DFT results

r2SCAN run on WNbGaO₆ in P1̄ finished: density = 7.50 g/cm^3, energy above the convex hull of competing phases = 33 meV/atom, cohesive energy = 6.19 eV atom⁻¹
r2SCAN run on Sr2Pd2O5 in P21/c finished: enthalpy of formation = -1.72 eV atom⁻¹
r2SCAN run on Be₁₀Si₃O₁₆ in Pmn2₁ finished: density = 3.02 g/cm^3, energy above the convex hull of competing phases = 66 meV/atom, cohesive energy = 6.27 eV atom⁻¹
r2SCAN run on Pd₅CoSi₃ in Amm2 finished: density = 8.99 g/cm^3, energy above the convex hull of competing phases = 78 meV/atom, cohesive energy = 4.90 eV atom⁻¹, total DOS at the Fermi energy = 0.13 per eV per atom